Simulation summary

Q: What does PBE give for the WTa2CN2(010) surface (Amm2) (13.8 Å film)?
A: The calculated bandgap is 0.0 eV.